r2SCAN meta-GGA gives Y<sub>8</sub>Si (P2<sub>1</sub>/c) (treated as non-magnetic) a heat of formation of -0.15 eV atom⁻¹.